Calculated properties

compound	symmetry	system	method	result
hexagonal La2O3	-	neutral V_O center (4-fold site), 30-atom supercell	PBEsol	mean outward NN displacement Δr around the defect 0.071 Å; maximum change in position of a host atom 0.118 Å
alpha′-Ag3In	Pm-3m	-	r2SCAN+D3(BJ)-ATM	average DOS within approximately ±0.4 eV of the Fermi level 0.293 states/eV per atom